compound & symmetry & system & theory & E$_m$(V_Na) [eV] \\
\hline
NaAgO2 & C2/m & ion: Na, by: vacancy, directions: 1 & r2SCAN (on a learned potential's structures, which DFT didn't relax again where its forces were small, with any size correction from that potential's own relaxations) & 0.24 \\